Nb2FePtSn2 [I-42d] by r2SCAN => bulk modulus 171 GPa
ScTiPd6 [P4/mmm], neutral missing Pd atom (VPd) (next to 8 Pd and 4 Ti), 32-site supercell, all Δμ = 0 relative to the elemental phases by AM05 (remark: doubtful: it includes the strain energy of another functional's geometry) => defect formation enthalpy ΔHf 2.33 eV